Calculations on Cl on O's site in La2O2(O2) (C2/m) (site 4i at 0.43 0 0.57) with r²SCAN with HSE06 band edges yield a unpaired electrons (charge +1) of 0.00, a unpaired electrons (charge 0) of 1 and a unpaired electrons (charge -1) of 0.00. Calculations on the Hf_{i} defect in ordered Hf0.25Zr0.75O2 (P1) with r²SCAN with HSE06 band edges (remark: further charges may be stable) yield a unpaired electrons (charge +4) of 0.00, a unpaired electrons (charge +2) of 0.00, a unpaired electrons (charge +1) of 1 and a unpaired electrons (charge 0) of 0.00. Calculations on the Ag_{Zn} defect in AgZnAsO4 (I-4) with r²SCAN with HSE06 band edges (remark: further charges may be stable) yield a unpaired electrons (charge 0) of 1 and a unpaired electrons (charge -1) of 0.00. Calculations on the Vac_{O} defect in AlVO4 (I-4) with r²SCAN with HSE06 band edges (remark: further charges may be stable) yield a unpaired electrons (charge +2) of 0.00, a unpaired electrons (charge +1) of 1 and a unpaired electrons (charge 0) of 0.00. With r²SCAN+rVV10 with HSE06 band edges, we obtain for the Cr_{Cd} defect in ordered CdSe0.5S0.5 (P3m1) (Wyckoff position 1b at (1/3, 2/3, 0.48)) a unpaired electrons (charge +2) of 2, a unpaired electrons (charge +1) of 3 and a unpaired electrons (charge 0) of 4. With r²SCAN with HSE06 band edges, we obtain for N vacancy in ThNF (R-3m) a unpaired electrons (charge +3) of 0.00, a unpaired electrons (charge +2) of 1 and a unpaired electrons (charge +1) of 0.00. With r²SCAN with HSE06 band edges, we obtain for the Si_{Sb} defect in tetragonal double perovskite Sr2GaSbO6 (remark: further charges may be stable) a unpaired electrons (charge 0) of 1 and a unpaired electrons (charge -1) of 0.00. Calculations on the H_{i} defect in AlWO4 (C2/m) with r²SCAN with HSE06 band edges (remark: further charges may be stable) yield a unpaired electrons (charge +1) of 0.00 and a unpaired electrons (charge 0) of 1. With r²SCAN with HSE06 band edges, we obtain for the Ca_{Ga} defect in α-GaN (remark: further charges may be stable) a unpaired electrons (charge 0) of 1 and a unpaired electrons (charge -1) of 0.00. With r²SCAN+rVV10 with HSE06 band edges, we obtain for the Co_{Sb} defect in CaAgSbTe3 (P21/m) (remark: further charges may be stable) a unpaired electrons (charge -1) of 3 and a unpaired electrons (charge -2) of 2. Calculations on the Mg_{Li} defect in CsLiSO4 (Pnma) with r²SCAN with HSE06 band edges (remark: The perfect crystal gains by a distortion that a defect or a carrier set off in another calculation, so it is probably unstable at 0 K, and these numbers are for the undistorted form) yield a unpaired electrons (charge +1) of 0.00, a unpaired electrons (charge 0) of 1 and a unpaired electrons (charge -1) of 0.00. With r²SCAN with HSE06 band edges, we obtain for the V_{La} defect in La3BO3N2 (Pnma) (multiplicity 4, Wyckoff letter c, fractional position 0.13, 0.25, 0.73) a unpaired electrons (charge +3) of 0.00, a unpaired electrons (charge -2) of 1 and a unpaired electrons (charge -3) of 0.00.